Simulation summary

With PBEsol, we obtain for Si: the Si(001) surface with 3 O and 2 Si added, structure 69e441 an energy relative to the starting structure of -0.27 eV.